Computed values

We ran RPBE on a single Sn adatom at an A step (with a square microfacet) of Ir(111) and found that its adsorption energy difference between the foot of the step and the terrace (step minus terrace, negative if the step is favored) is -0.942 eV.
When the band of the O-H stretch of weakly hydrogen-bonded OH bonded to Si (the higher in wavenumber of 2 such; 3 modes per cell) at the reacting site after the step O-SiMe3* + [AlMe2(OiPr)]2 → O-Al2Me3(OiPr)2* + SiMe4 (earlier: SiMe3(NMe2) binds at O-H and loses NMe2 as HNMe2) on hydroxylated α-cristobalite SiO₂(101) (single silanols, 4.9 OH/nm²) (1.6 nm² cell) is calculated with rev-vdW-DF2 (remark: the product may have lower forms), the avg. bond length (stretching bonds) is 0.976 Å.